Calculated properties

TM gives AuK3Cs2O2Te in P-4m2, No. 115 a computed lowest direct bandgap of 1.079 eV.

r²SCAN predicts that AlFe4VSi2 in R3m, No. 160 (under uniaxial strain of -0.8% in the [0001] direction) has a unit cell dimension a of 3.933 Å, a c-axis lattice parameter of 38.27 Å, a ρ of 6.948 g/cm3, an average nearest-neighbor distance ⟨dNN⟩ of 2.345 Å, a minimum distance from Fe to its nearest neighbors of 2.300 Å and a longest Fe bond length in the first coordination shell of 2.834 Å.

HSE predicts that Mg3BN3 in P4/mmm, No. 123 (under uniaxial strain of +0.5% in the [001] direction) has a computed electronic band gap of 1.4 eV.

MACE-MPA-0+D3(BJ) (machine-learned potential) predicts that Li2Mg2Ca3P4 in P-3m1, No. 164 has a volume of 19 Å³/atom.

MACE-MPA-0 (machine-learned potential) gives KLaSn2O6 in I-42m a formation enthalpy of -2.2 eV/atom.

r²SCAN predicts that Pt5Nb3 in P4/mmm, No. 123 has a density of states within about 0.2 eV of the Fermi energy of 0.619 states/eV per atom, a Voigt–Reuss–Hill shear modulus of 105.3 GPa, an E_VRH of 275.8 GPa, a C11 of 417.6 GPa, a C12 of 110.0 GPa and a C13 of 181.1 GPa.

HSE predicts that Zn2MgTe3 in Imm2, No. 44 has a ρ of 4.878 g/cm3 and an average nearest-neighbor distance ⟨dNN⟩ of 2.681 Å.

r²SCAN gives InGa2ZnBa in I-4m2, No. 119 a density of states within about 0.2 eV of the Fermi energy of 0.301 states/eV per atom.

MACE-MPA-0 (machine-learned potential) predicts that Bi8Te3 in R-3m (-0.5% biaxial strain in the (0001) plane) has a volume of 37 Å³/atom.

HSE predicts that MgSiS3 in C2/c, No. 15 has a computed lowest direct bandgap of 3.131 eV.

GGA-PBEsol gives FeCo3Ni12 in P4/mmm a formation enthalpy of 0.0 eV/atom.

SevenNet-l3i5+D3(BJ) (machine-learned potential) gives C6Br3I3 in C2/c (remark: without LO-TO splitting) a top zone-centre optical mode of 1433 1/cm.

r²SCAN predicts that W2B in I4/mcm, No. 140 (under uniaxial strain of -2.25% in the [001] direction) has a computed electronic band gap of 0.0 eV. Experimentally, unstrained W2B (I4/mcm) has a band gap of 0 eV (a metal, no gap).

GGA-PBEsol predicts that Ga2Cu3Pt2 in R3m, No. 160 has a volume of 14 Å³/atom.

PET-OMAD-S (machine-learned potential) gives Sc2O3 in Pbca, No. 61 (under biaxial strain of +3.6% in the (100) plane, other dimensions fixed) a strain energy of 33.70 meV per atom and a direction-averaged in-plane stress σip (positive for tension) of 12.15 GPa.

WC gives TiSc2O in P63/mmc, No. 194 a density of states within about 0.2 eV of the Fermi energy of 0.896 states/eV per atom.

rSCAN gives TiTa2SiC4 in P3m1, No. 156 (P3m1 site ordering, fraction of unlike pairs = 40%) a density of states within about 0.4 eV of the Fermi energy of 0.374 states/eV per atom.

GGA-PBEsol predicts that AgCu2BiF8 in I-4 (-3.6% uniaxial strain along [110]) has a strain energy of 4.988 meV per atom and a tension-positive uniaxial stress of -2.408 GPa.

HSE gives Ta2O5 in Cmmm, No. 65 ([001]–[100] shear strain: +3.6%) an average nearest-neighbor distance ⟨dNN⟩ of 1.931 Å, a minimum distance from Ta to its nearest neighbors of 1.897 Å and a longest Ta bond length in the first coordination shell of 2.197 Å.

rVV10 gives C14H16Cu2N8S4 in P-1, No. 2 (external pressure of 2 GPa) (remark: without LO-TO splitting) a top zone-centre optical mode of 3453 1/cm.

SOGGA gives AlNiLa in C2/m, No. 12 (remark: doubtful: it includes the strain energy of another functional's geometry) a formation enthalpy of -0.5 eV/atom.

mBEEF gives TiP-type HfAs (+3% equibiaxial strain in (0001)) a density of states within about 0.2 eV of the Fermi energy of 0.333 states/eV per atom.

HSE predicts that Ge2Sn2Se3Te in P4mm has a computed lowest direct bandgap of 0.587 eV.

HISS predicts that Al2PtCo3 in Cm, No. 8 has a computed electronic band gap of 0.0 eV.

PBEsol+DMFT predicts that Co5PdAl6 in Cmmm (+1.5% uniaxial strain along [010]) has a largest long-lived d-shell local moment in the paramagnetic state of 0.291 μB, a max. d-shell μ_inst of 1.343 μB and a ratio of the quasiparticle effective mass to the band mass of 1.528.

r²SCAN predicts that GaLi3N2 in Ia-3, No. 206 (under biaxial strain of -3% in the (110) plane, other dimensions fixed) has a computed electronic band gap of 3.1 eV. As measured, unstrained GaLi3N2 (cubic, Ia-3) has a band gap of 4.15 eV.

DFT-LDA predicts that CoIr in Pm-3m, No. 221 (remark: not the ground state) has a magnetic moment of 0.6 Bohr magnetons per atom.

rev-vdW-DF2 predicts that SnO in Pmn21, No. 31 (-0.5% equibiaxial strain in (100)) has an electron effective mass m* of 0.33 mₑ.

PET-OMat-S (machine-learned potential) gives SnGa2Pt2 in P-3m1, No. 164 (remark: without LO-TO splitting) a top zone-centre optical mode of 220 1/cm.

HSEsol gives Ni4PdCoPt2Si4 in Amm2, No. 38 (remark: doubtful: it includes the strain energy of another functional's geometry) a ΔE relative to the I4mm configuration of -8.532 meV per atom.

GGA-PBEsol predicts that Hf5C4N in Immm, No. 71 has a θD from elastic constants of 562.9 K.

PBEsol+SOC predicts that Al7Ni2Co3Pt2 in P2/m, No. 10 ([010]–[100] shear strain: +3%) has a density of states within about 0.4 eV of the Fermi energy of 0.518 states/eV per atom, a maximum atom-resolved spin moment of 0.530 μB and a largest absolute orbital contribution to an atom's magnetic moment of 0.022 μB.